Simulation summary

crystal & theory & remark & Ge interstitial(cy) migration barrier along [001] [eV] & Ge interstitial(cy) migration barrier along [1-30] [eV] \\
\hline
GB diffusion of Ge in the Σ5 (310)[001] symmetric tilt GB of fcc Rh & r²SCAN & this method missed its lab check; may depend on the cell's width & 1.41 & 1.35 \\